Computed values

Within r2SCAN molecular dynamics, a primary knock-on antimony atom in GaSb in F-43m, #216 (individual trajectory, 144-atom cell, T = 0 K, struck atom bound to 4 Ga atoms and given 13.1 eV of kinetic energy, directed about 3° from [100] and 52° from the direction of a bonding partner, Ga atom 4.7 Å forward along the recoil axis at a lateral offset of 2.0 Å) is found to have a distance of the struck atom from its site (at 864.98 fs) of 1.57 Å, a distance of the struck atom from its site (at 1292.48 fs) of 2.34 Å and a distance of the struck atom from its site (at 1937.48 fs) of 2.51 Å.